When a surface Ti atom (bonded to 5 N, and to C of the adsorbate; level with the adsorbate-free surface's top heavy atom) beside the adsorbed product of the step Ru(dmbd)(CO)3 → Ru(dmbd)(CO)2* + CO* (dmbd = 2,3-dimethylbutadiene) on bare TiN(100) (coverage 0.86 per nm²) is calculated with PBEsol ΔSCF on r²SCAN+rVV10 geometries (remark: its lab check passed, but had no case like this; the product may have lower forms), the XPS chemical shift of Ti 2p3/2 from the substrate component is -0.03 eV.
When a surface Ti atom (bonded to 8 Si, and to C of the adsorbate; level with the adsorbate-free surface's top heavy atom) beside intact adsorbed pyridine on bare C54-TiSi2(001) (coverage 0.64 per nm²) is calculated with r²SCAN ΔSCF on r²SCAN+rVV10 geometries (remark: its lab check passed, but had no case like this; the thin slab distorts; the surface is metastable, as it has a lower form), the XPS chemical shift of Ti 2p3/2 from the substrate component is 0.51 eV, the Ti 2p3/2 CLS in the initial-state approximation, relative to the substrate peak is 0.87 eV and the ΔBE_final(Ti 2p3/2) vs. substrate peak is -0.36 eV.
When a surface Ti atom (bonded to 5 O, and to O of the adsorbate; 0.7 Å below the adsorbate-free surface's top heavy atom; one of 2 alike) beside reacted hexafluoroacetylacetone (enol) (split into C5HF6O2 (on Ti) and H (on O)) on pristine (101) facet of anatase TiO₂ (coverage 0.86 per nm²) is calculated with r²SCAN ΔSCF on r²SCAN+rVV10 geometries (remark: its lab check passed, but had no case like this; other products may be lower; less sure, as electrons probably drifted into a level that the hole pulls down; less sure for a transition metal in a compound), the XPS chemical shift of Ti 2p3/2 from the substrate component is -0.04 eV and the ΔBE_final(Ti 2p3/2) vs. substrate peak is 0.06 eV.